Computed values

formula	space group	functional	magnetization M [μB per atom]
KBa2Cu3As3	P-62m	GGA-PBE	0.0
KEuO2	R-3m	HSE	1.5
Heusler LuPd2Sn	-	r²SCAN	0.0
Li2MnO2	Immm	r²SCAN+rVV10	1.0
LiFeS2	P3m1	r²SCAN	0.0
RbMoN2	R-3m	GGA-PBE	0.0
Ir2MnSb	I4/mmm	r²SCAN	1.1
Sr2LuTaO6	I4/m	r²SCAN	0.0